Task: estimate the HSE06 hybrid DFT result for C$_{\mathrm{N}}$–O$_{\mathrm{i}}$ in beta-trisilicon tetranitride (charge 0, spin 1/2, on the N site with 3 Si at a mean 1.74 Å, about Cs symmetry, nucleus: Si with 4 N at 1.73 to 1.74 Å, 4.81 Å from the atom with the most spin, mean of 2 alike).
Answer: ∫(ρ↑ − ρ↓) dV over the atom's Voronoi cell 0.003 electrons, s-orbital spin population in the atom's PAW sphere 0.001 electrons, atomic p spin population ρ$_{p}$ (PAW sphere) 0.001 electrons and d contribution to the site's PAW-sphere spin magnetisation 0.001 electrons

Q: What does DFT-LDA give for La,Ga-codoped polar orthorhombic (Pca2_1) ZrO$_{2}$ with La on 3.12% and Ga on 3.12% of the cation sites and compensating vacancies on 1.56% of the O sites (stress-free, one quasi-random Zr30LaGaO63 cell, uniform polarization reversal with the polar and spacer layers swapping roles) (remark: the same calculation in r2SCAN+rVV10 missed its lab check; real films switch at far lower fields)?
A: The intrinsic coercive field from max. dE/dP along the path, forward switching is 10.1 MV/cm and the intrinsic E$_{c}$ from the steepest slope of the path (backward) is 5.3 MV/cm.

Task: estimate the HSE06 ΔSCF on r2SCAN+rVV10 geometries result for a C atom (bonded to 3 H and C) of intact adsorbed MeCHO on hydroxylated monoclinic HfO2(-111), with 2.3 terminal OH and 2.3 bridging OH per nm² (coverage 0.76 per nm²) (remark: its lab check passed, but had no case like this; a bond of the surface opens).
Answer: E$_{B}$(C 1s) (adsorbate-free surface E$_{vac}$ = 0, calibrated to one experimental line) 289.61 eV

Task: estimate the ωB97X-D3(BJ) result for gaseous SiCl(OMe)2 (name: chlorodimethoxosilicon).
Answer: Si–Cl distance 2.081 Å, silicon–oxygen distance (centre to ligand) 1.628 Å, bond angle ∠(Cl–Si–O) 110 ° and O–Si–O angle 105 °

Q: What does transition-state theory on RPBE with r2SCAN+rVV10's prefactor give for a lone Cu adatom on Cu(100) precovered with 0.25 ML of O (remark: not checked against measurements; the added element's arrangement is assumed)?
A: The Γ$_{hop}$ per path in the easiest direction at 25 °C is 20 s⁻¹, the Γ$_{hop}$ per path in the easiest direction at 100 °C is 3700 s⁻¹, the Γ$_{hop}$ per path in the easiest direction at 250 °C is 1.5e+06 s⁻¹ and the Γ$_{hop}$ per path in the easiest direction at 400 °C is 4e+07 s⁻¹.

Task: estimate the PBE0-D3(BJ)/SMD//B3LYP-D4 with 12 explicit outer waters result for the displacement of one H$_{2}$O from aqueous [SnCl(H$_{2}$O)$_{5}$]³⁺ by Cl⁻ to form [SnCl$_{2}$(H$_{2}$O)$_{4}$]²⁺ (remark: the same calculation in ωB97M-V/SMD missed its lab check; the method's mean absolute error on like measurements is 2.2 log units).
Answer: log K for binding at 25 °C 4.1

Task: estimate the transition-state theory on r2SCAN+rVV10 result for the reaction [C6H6N]* + Zr(NMe2)4 → NMe2* + [C6H6N]Zr(NMe2)3 (Zr(NMe2)4 = tetrakis(dimethylamido)zirconium) at a full inhibitor layer of aniline (bound by aniline → C6H6N* + ½ H2; 4.5 per nm²) on bare TiN(100) (1.78 nm² cell, gas at 10 Pa) (remark: not checked against measurements; from a constrained structure, not a true saddle; its electronic state is in doubt; the final products' energy is unknown; with estimated vibrations).
Answer: log10 of the net turnover frequency in s⁻¹ at 150 °C, neglecting competing reactions -47.0, log10 of the net turnover frequency in s⁻¹ at 250 °C, neglecting competing reactions -39.5 and log10 of the net turnover frequency in s⁻¹ at 350 °C, neglecting competing reactions -34.3

Q: What does r2SCAN on r2SCAN+rVV10 geometries give for an unsupported (001) nanosheet comprising 6 cationic layers of m-HfO$_{2}$ (P21/c) (2×1 cell, bare, doped with 2 Gd for Hf and 1 O vacancy per 53 Å² cell, dopants in the outermost cation layer) (remark: the same calculation in r2SCAN+rVV10 missed its lab check; includes a lasting rearrangement of the host; the doped film is only metastable with the dopants in the middle)?
A: The segregation energy referenced to dopants in the middle of the film (negative when segregation is favored) is -1.116 eV per Gd.